DFT results

Ge₂N₆Sr₅ in C2/c, (001) surface, Sr termination above N
functional: DFT-r2SCAN
energy of occupied surface states above the valence band maximum: 0.21 eV
E_CBM − E_SS (lowest unoccupied surface state): 0.46 eV
mean tensile surface stress (τ_11 + τ_22)/2: -1.5 N/m